DFT results

Task: estimate the HSE result for the (010) surface of Sr2ScBiO6 (space group P21/c) (5.8 Å film).
Answer: surface energy 1.07 J/m²

Q: What does GGA-PBEsol give for the (10-10) surface of Cs2SnHgBr6 (space group R-3) (9.2 Å film) (remark: doubtful: the cells may differ in a second way, such as a distortion that only some of them made, so their differences needn't come from the stated change)?
A: The surface energy is 0.09 J/m².

Q: What does r²SCAN give for the (11-20) surface of AsInTeZn (space group R3m) (4.3 Å thick film)?
A: The surface energy is 0.37 J/m².

Task: estimate the HSE result for the (010) surface of NbO8TiW2 (space group Cmm2) (6.9 Å thick film) (remark: doubtful: it includes the strain energy of another functional's geometry).
Answer: surface energy 1.09 J/m²

Task: estimate the HISS result for the (10-11) surface of Ge6Ni6Y (space group P6/mmm) (11.5 Å thick film) (remark: doubtful: it includes the strain energy of another functional's geometry).
Answer: surface energy 1.38 J/m²

Q: What does r²SCAN give for the (11-20) surface of C3Si2Ti (space group P3m1) (6.3 Å thick film)?
A: The surface energy is 2.36 J/m².

Q: What does BEEF-vdW give for the (100) surface of Al2Pd8Sb (space group C2/m) (13.2 Å thick film) (remark: doubtful: it includes the strain energy of another functional's geometry)?
A: The surface energy is 1.51 J/m².

Task: estimate the GGA-PBEsol result for the (11-20) surface of NiPt2Si4 (space group R-3m) (7.5 Å thick film).
Answer: surface energy 1.48 J/m²

Task: estimate the HSEsol result for the (100) surface of BaNb2O6 (space group Pbam) (6.1 Å thick film) (remark: doubtful: it includes the strain energy of another functional's geometry).
Answer: surface energy 0.85 J/m²

Task: estimate the PET-MAD-S 1.6 (machine-learned potential) result for the (010) surface of Ba3O6W (space group C2/m) (9.1 Å thick film).
Answer: surface energy 0.96 J/m²

Q: What does MACE-MPA-0 (machine-learned potential) give for the (100) surface of NpOS (space group P4/nmm) (9.4 Å thick film)?
A: The surface energy is 0.91 J/m².

Q: What does vdW-DF2 give for the (110) surface of AlMg3Sc4 (space group P4/mmm) (9.9 Å thick film) (remark: doubtful: it includes the strain energy of another functional's geometry)?
A: The surface energy is 1.01 J/m².